* Lu₂ThO₄F₂ in P-3m1, no. 164, element: Th: PBEsol, harmonic one-dimensional root mean square displacement of thorium atoms at 298 K (PBEsol) 0.055 angstrom